Computed values

Within a thermal average over PBEsol's bands (fitted to HSE06's), delafossite silver aluminum oxide (R-3m) (carriers: electrons) is found to have a conduction-band conductivity mass m*_σ based on HSE06 band energies of 0.540 m_0.